DFT results

| formula | system | method | remark | result |
|---|---|---|---|---|
| NO adsorbed on CH₃-terminated Si(111), with one CH₃ on each top Si atom | 0.87 intact molecules per nm² | r2SCAN+rVV10 | not checked against measurements; the gap nearly closes, so it's sensitive to the cell and method; at best metastable, as a reacted form is lower in r2SCAN+rVV10 | adsorption energy E_ads (negative = exothermic) -0.11 eV |
| amorphous In-Ga mixed oxide with a molar In-to-Ga ratio of 3:1 | O atom (neighbours In at 2.04 Å (which has 6 O), In at 2.06 Å (5 O), In at 2.07 Å (3 O); 3.63 Å from the defect) at an O vacancy (charge 0; the missing O was bonded to 4 In; nearest metals In at 1.8 Å, In at 2.2 Å, In at 2.3 Å, In at 2.4 Å and Ga at 3.6 Å), smeared by 1 eV, energy axis anchored to the peak position measured for ZnO | r2SCAN with a full core hole | such values missed their lab check; a learned potential made the glass | O K-edge absorption onset at a cross section of 0.25 Mb 531.22 eV; center of gravity of the O K-edge absorption from 528 to 548 eV 538.46 eV; location of the 1st of 4 maxima in the O K-edge absorption cross-section 533.0 eV; O K-edge XAS peak position (peak 2 of 4) 534.7 eV; photon energy at the 3rd of 4 O K-edge absorption maxima 538.3 eV; 4th peak energy in O K-XANES (of 4 peaks) 543.3 eV |